Calculated properties

According to PBE+D3(BJ), a (112̄0)-oriented ordered ZnS₀.₅Se₀.₅ surface (R3m, No. 160) (5.8 Å film) has an ionization energy of 5.78 eV.

At the PBEsol level, the (110) surface of Sc2GaAlN4 (P4/mmm) (8.7 Å film) shows an ionization energy of 3.80 eV.

At the PBE level, a (112̄0)-oriented BePdF₆ surface (R3̄, No. 148) (4.8 Å film) shows an ionization energy of 9.38 eV.

According to HSEsol, a (112̄0)-oriented NaBeAs surface (P6₃/mmc, No. 194) (7.6 Å film) has an ionization energy of 5.07 eV.

At the PBE0@PBE level, an isolated sheet of 24H-cadmium diiodide (P3m1, No. 156) (4 layers) shows an ionization energy of 7.28 eV.

According to PBE, a (100)-oriented CsCNO surface (Pnma, No. 62) (3.9 Å film) has an ionization energy of 5.74 eV.

At the BLYP+D3(BJ) level, a (110) slab of indium monophosphide (about 12 Å thick, with As for the outermost P) shows an ionization energy of 4.55 eV.

According to PBE, a (100)-oriented Ag₂Tl₂AsCl surface (Pmn2₁, No. 31) (9.2 Å film) has an ionization energy of 4.26 eV.

According to LDA, an isolated sheet of BiSb₃SeTe₅ has an ionization energy of 5.16 eV.

According to optB88-vdW, a (0001)-oriented ilmenite-type lithium metaniobate surface (4.7 Å film) has an ionization energy of 6.88 eV.

At the rev-vdW-DF2 level, an isolated sheet of boron monophosphide (P6̄m2, No. 187) (1 layer) shows an ionization energy of 5.24 eV.

At the PBEsol level, a (100)-oriented SiHfO₄ surface (P4/nbm, No. 125) (5.0 Å film) shows an ionization energy of 7.48 eV.

At the PBE+D3 level, the (110) surface of zinc-blende AlAs (F-43m) (10.0 Å film) shows an ionization energy of 5.32 eV. In experiments on AlAs (F-43m), the ionisation energy is 6 eV.

At the r²SCAN+rVV10 level, a sheet of W2Mo2S5Se3 (Cm) (2 layers) (remark: doubtful) shows an ionization energy of 4.81 eV.

According to revPBE, a (001)-oriented B1 lead monosulfide surface (8.8 Å film) has an ionization energy of 4.23 eV. Experiment gives PbS (Fm-3m) an ionisation energy of 5 eV (photoemission threshold).

According to RPBE, a (101̄0)-oriented Ca₂PbF₆ surface (P3̄m1, No. 164) (10.4 Å film) has an ionization energy of 6.40 eV.